With r²SCAN, we obtain for Pt at the coincidence interface of Cu(111) with β-Si3N4(0001) (most stable site, one solute atom per 0.50 nm², matched at 9:1 surface cells, rotated by 0°, Si3N4 strained by -0.3% and -0.3%) (remark: an idealized interface, with no sites tried inside the Si3N4) a distance from the Pt solute to the nearest Cu atom of 2.46 Å, a Bader charge of the Pt solute of -0.71 e and a Voronoi atomic volume of segregated Pt of 13.0 Å3.

With r²SCAN, we obtain for platinum at the coincidence interface joining Cu(111) to bcc Ta(110) (most stable site, one solute atom per 0.78 nm², matched at 14:10 surface cells, rotated by 10.2°, Ta strained by 3.1% and -2.7%) (remark: an idealized interface, with no sites tried inside the Ta) a distance from the Pt solute to the nearest Cu atom of 2.55 Å, a distance from the Pt solute to the nearest Ta atom of 2.61 Å, a Bader charge of the Pt solute of -1.10 e and a Voronoi atomic volume of segregated Pt of 13.8 Å3.